Within DFT (PBEsol), PdMnTe in R3m, no. 160 is found to have a DOS within ~0.4 eV of E_F of 0.315 states/eV per atom and a largest atomic spin magnetic moment of 4.076 μ_B.